Simulation summary

| Crystal | Symmetry | Theory | Shortest distance from Li to its first shell of neighbours [Å] | Longest distance from Li to its first shell of neighbours [Å] |
|---|---|---|---|---|
| LiCuO₂ | No. 12 | DFT-PBEsol | 2.096 | 2.124 |